HSE06 hybrid DFT run on 4H-SiC in P63mc, Cl on C's site next to P on C's site, in its lowest form at each charge (remark: a charge isn't stable at this strain; not checked against measurements) finished: transition level above the valence band top at -2% biaxial strain in the (001) plane (0/-1) = 3.009 eV